We ran r²SCAN on a neutral I vacancy in Ag2HgI4 [I-4] (35-atom cell) and found that its mean outward relaxation of the nearest neighbours around the defect is 1.331 Å and its largest displacement magnitude among host-lattice atoms is 1.938 Å.
When the (110) face of tetragonal Sc<sub>4</sub>FeZn<sub>3</sub> intermetallic [P4/mmm, #123] (11.3 Å thick film) is calculated with r²SCAN, the DOS within ~0.2 eV of E<sub>F</sub> is 0.800 states/eV per atom, the spin polarization near the Fermi level is -14.72 % and the largest single-site spin moment (m<sub>max</sub>) is 2.855 Bohr magnetons.